Calculated properties

1. reduced-density amorphous InGaZnO4 (ρ = 5.24 g cm⁻³), O atom (bonded to 1 In, 1 Ga and 2 Zn; to 1 In, 1 Ga and 1 Zn without the defect; 2.00 Å from the defect) at an O vacancy (charge +2; the missing O was bonded to 1 In, 1 Ga and 1 Zn; nearest metals In at 1.8 Å, Zn at 2.1 Å, Ga at 2.5 Å, Zn at 2.8 Å and Zn at 3.1 Å): r2SCAN (remark: such values missed their lab check; a learned potential made the glass; includes a lasting rearrangement of the glass; the sign means little, as η is near 1) quadrupole coupling C_Q of ¹⁷O -3.45 MHz, field-gradient asymmetry η 0.99